Within rev-vdW-DF2, Al2(NiPr2)2H4(s) (molecular solid, C2/c, 2 f.u. per primitive cell) is found to have a D_calc of 1.074 g/cc, a unit cell dimension along the unique axis of 15.335 Å and a lowest zone-center optical phonon frequency of 13 cm-1.
Within GGA-PBEsol, interstitial H in MgO (space group Fm-3m) (in the lowest form on its migration path) (remark: a rival form or path lies close; not checked against measurements) is found to have a ΔV_rel (q = +1, E_F = E_V) of 5.0 Å3 and a relaxation volume ΔV_rel of the +1 charge state, Fermi energy at the conduction band edge of 14.8 Å3.
Within r2SCAN ΔSCF on r2SCAN+rVV10 geometries, a surface O atom (bonded to H and Si, and to Al of the adsorbate; 0.1 Å above the adsorbate-free surface's top heavy atom) beside intact adsorbed AlCl on α-cristobalite SiO2(101) with 4.9 single silanols per nm² (coverage 0.61 per nm²) (remark: its lab check passed, but had no case like this; at best metastable, as a reacted form is lower) is found to have an O 1s core-level binding energy (CLBE, from the surface's pre-adsorption vacuum level, aligned to one measured peak) of 539.35 eV, an oxygen 1s core-electron binding energy shift (ΔCEBE) from the same level in the substrate of 1.37 eV, an O 1s core-level shift excluding final-state screening, relative to the same line of the substrate of 1.28 eV and a core-hole screening contribution to the O 1s BE shift relative to the substrate signal of 0.09 eV.
Within scalar-relativistic LDA, an isolated Na⁰–Ru⁰ atom pair (lowest state identified, atoms colliding head-on, vs. initial relative kinetic energy) (remark: not checked against measurements) is found to have a classical turning point at 1000 eV of 0.4916 Å and a classical turning point at 3000 eV of 0.3236 Å.
Pd at an interstitial site in rhombohedral germanium telluride (atoms exchanged with reservoirs of the pure elements) was studied in r2SCAN+rVV10 with HSE06 band edges (remark: a lower state may be missing; not checked against measurements), where its defect formation energy E^f for a mid-gap Fermi level equals 0.36 eV and its energetically most favorable charge state, Fermi level halfway between VBM and CBM equals 0.00 e.
monoclinic (P21/c) HfO2 with Ni on 9.38% of the cation sites and compensating vacancies on 4.69% of the O sites (stress-free, one quasi-random Hf29Ni3O61 cell) was studied in r2SCAN+rVV10 (remark: not checked against measurements), where its energy relative to the polar orthorhombic Pca2_1 phase equals -26.2 meV per formula unit.
Within PBE0-D3(BJ)//ωB97X-D3(BJ), the gas-phase dissociative ionization e⁻ + Ni(CO)2(N2) → Ni(CO)2⁺ + N2 + 2 e⁻ (remark: not checked against measurements; the double hybrid and the other functionals disagree) is found to have a thermochemical threshold at 0 K of 8.14 eV.
Within r²SCAN, an O atom (bonded to 2 In, 1 Ga and 1 Zn; 3.48 Å from the defect) at an O vacancy (charge 0; the missing O was bonded to 2 Ga and 1 Zn; nearest metals Zn at 1.6 Å, Ga at 1.8 Å, Ga at 1.8 Å, Zn at 3.2 Å and In at 3.4 Å) in a-InGaZnO4 cooled at a rate of 270 × 10¹² K/s (remark: not checked against measurements; a learned potential made the glass; with the core hole its sign may differ) is found to have an O 1s XPS binding energy shift (initial-state approximation) referenced to the mean of all O sites in the defect-free film of -0.06 eV and an initial-state contribution to the O 1s binding energy shift, referenced to the same atom with no defect present of 0.13 eV.
Within rev-vdW-DF2, HCHO/RuAl(100) (Al-terminated) (remark: this method missed its lab check on binding energies) is found to have a G_ads (harmonic), 10 Pa, 200 °C of -0.64 eV, a G_ads (harmonic), 10 Pa, 300 °C of -0.38 eV and a G_ads (harmonic), 10 Pa, 400 °C of -0.14 eV.
Within r²SCAN, diffusion of Ga along the fcc Al Σ5 (210)[001] symmetric tilt GB (remark: this method missed its lab check) is found to have a diffusion activation energy along [001], including any defect formation of 0.74 eV and a diffusion activation energy along [1-20], including any defect formation of 0.96 eV.
the aqueous cleavage of the Si-Si bond of SiH(SiH3)(OH)-SiH3 (a cluster model of silicon) by acid hydrolysis with H3O⁺ (3 further explicit waters, etchant at 1 mol/L, associative path) was studied in ωB97M-V/C-PCM//B3LYP-D4 (remark: this method missed its lab check; a structure keeps a stray imaginary mode; probably too high, as the hydronium must stay beside the bond), where its free energy of the adduct intermediate relative to the isolated reactants at 25 °C equals 42.7 kJ/mol.
Within LAK on r2SCAN geometries, an O atom (bonded to 3 In and 1 Zn; 2.66 Å from the defect) at interstitial H (charge -1; as H on metal; nearest metals Zn at 1.7 Å, In at 1.7 Å, Zn at 2.5 Å, In at 3.1 Å and In at 3.3 Å) in amorphous In-Ga-Zn-O (In:Ga:Zn = 5:1:3) (remark: such values missed their lab check; a learned potential made the glass; usually not the lowest form at this charge) is found to have a C_Q (e²qQ/h) of ¹⁷O of -1.08 MHz.